First-principles data

HfIr4Sn6 (I-42m) by r²SCAN → unscreened Drude ħω_p 2.86 eV, lowest of the three principal unscreened plasma energies 2.47 eV, position of the lowest plasmon resonance 14.56 eV, opaque-surface solar absorptance α_sol 54 %, T_vis of a 10 nm film 33 %, hyperbolic bandwidth 0.00 eV